Computed values

Compound & Symmetry & System & Functional & Remark & Result \\
\hline
CuInAl3GaO8 & R3m & -1.5% biaxial strain in the (0001) plane, other dimensions held & PBEsol & - & E(ε) − E(0) 6.016 meV per atom; mean in-plane stress σ$_{∥}$ (positive = tensile) -6.545 GPa \\
AgPbSeF & P4/nmm & -1% (001) biaxial strain & PBEsol & - & E(ε) − E(0) 1.040 meV per atom; mean in-plane stress σ$_{∥}$ (positive = tensile) -0.866 GPa \\
1T-HfSe$_{2}$ & - & (0001) in-plane biaxial strain of -3.6%, no out-of-plane cell relaxation & r2SCAN+D3(BJ) & - & E(ε) − E(0) 33.33 meV per atom; mean in-plane stress σ$_{∥}$ (positive = tensile) -6.337 GPa \\
ZnO & F$\bar{4}$3m & +2.4% [001] uniaxial strain & mBEEF & - & E(ε) − E(0) -0.333 meV per atom; uniaxial stress (+ tensile, − compressive) 0.346 GPa \\
Rb$_{5}$AuI$_{4}$ & I4/mmm & +0.5% (001) biaxial strain & PET-OMat-S (machine-learned potential) & - & E(ε) − E(0) 0.183 meV per atom; mean in-plane stress σ$_{∥}$ (positive = tensile) 0.113 GPa \\
In$_{3}$Ga$_{2}$P$_{2}$Sb$_{3}$ & R3m & +1% [0001] uniaxial strain & SOGGA & - & E(ε) − E(0) 0.768 meV per atom; uniaxial stress (+ tensile, − compressive) 0.915 GPa \\
Rb$_{2}$TeO$_{3}$ & P321 & -0.75% (0001) biaxial strain & PBEsol & - & E(ε) − E(0) 0.454 meV per atom; mean in-plane stress σ$_{∥}$ (positive = tensile) -0.433 GPa \\
Sc$_{3}$Zr$_{2}$TiCo$_{6}$ & Cmmm & (001) in-plane biaxial strain of +2.4%, no out-of-plane cell relaxation & PET-OMat-S (machine-learned potential) & - & E(ε) − E(0) 15.05 meV per atom; mean in-plane stress σ$_{∥}$ (positive = tensile) 6.279 GPa \\
ZrGeO$_{4}$ & I4$_{1}$/a & (001) in-plane biaxial strain of +4.5%, no out-of-plane cell relaxation & rigid-ion Morse (force field) & - & E(ε) − E(0) 79.58 meV per atom; mean in-plane stress σ$_{∥}$ (positive = tensile) 23.68 GPa \\
Cs$_{4}$TlCl$_{5}$ & I4 & -2.4% [100] uniaxial strain & SevenNet-l3i5+D3(BJ) (machine-learned potential) & - & E(ε) − E(0) 1.066 meV per atom; uniaxial stress (+ tensile, − compressive) -0.364 GPa \\
Au4SnSiBi4 & Pm & +1.5% biaxial strain in the (001) plane & r2SCAN & doubtful & E(ε) − E(0) 2.112 meV per atom \\
SiGe$_{9}$ & I$\bar{4}$m2 & +1.6% [110] uniaxial strain & AM05 & - & E(ε) − E(0) 1.658 meV per atom; uniaxial stress (+ tensile, − compressive) 1.567 GPa \\